Simulation summary

DFT-r2SCAN run on Cs₂LiTmCl₆ (cesium lithium thulium chloride) (Fm3̄m, no. 225) finished: bulk modulus = 24 GPa
DFT-r2SCAN run on Cs-Bi compound Cs₅Bi₂ (R3̄m, no. 166) finished: volume = 56.8 Å³/atom
TASK run on SrMg₂N₂ (strontium magnesium nitride) (P3̄m1, no. 164) finished: theoretical excess of the least direct gap over the band gap in TASK = 0.30 eV
Meep, on r²SCAN run on Sc₄CSb₂ (I4/mmm, no. 139) finished: wire-grid extinction ratio at 365 nm = 29.0 dB, wire-grid transmittance at 365 nm = 65 %
r²SCAN+rVV10 run on Sb₂AsTe (P3̄m1, no. 164) finished: theoretical band gap = 0.00 eV
DFT-HSE06 run on Li₂ZnSnTe₄ (lithium zinc tin telluride) (I4̄2m, no. 121) finished: net moment = 0.00 μB/atom
DFT-r2SCAN run on TaGe (tantalum germanide) (P2₁3, no. 198) finished: density = 12.63 g/cm³, energy above competing phases = 18 meV/atom, cohesive energy = 6.23 eV/atom, states at Fermi level = 0.31 per eV per atom
DFT-PBEsol run on pseudobrookite cobalt dititanate finished: theoretical least direct gap = 0.44 eV
r²SCAN+rVV10 run on TaMgLaSrO₆ (Pc, no. 7) finished: energy of formation = -3.46 eV/atom
DFT-r2SCAN run on Ba₄Bi₂O (barium bismuth oxide) (I4mm, no. 107) finished: energy of formation = -1.71 eV/atom
Boltzmann equation in r²SCAN+rVV10 run on Al₂SiSe (I4̄2d, no. 122) finished: share of the lattice thermal conductivity that is tunnelling between modes at 300 K by the Boltzmann equation in r2SCAN = 0.76 %, ratio of the best direction's lattice thermal conductivity to the worst's at 300 K by the Boltzmann equation in r2SCAN = 1.06, lattice thermal conductivity in its worst direction at 300 K by the Boltzmann equation in r2SCAN = 18.15 W/(m K), mean width of the phonons, as a share of their frequency, at 300 K by the Boltzmann equation in r2SCAN = 0.78 %, mean lattice thermal conductivity in r2SCAN with dispersion forces at 300 K = 18.9 W/(m K)
r²SCAN+U run on Ni2Mo3O8 (P63mc) finished: volume = 10.9 Å³/atom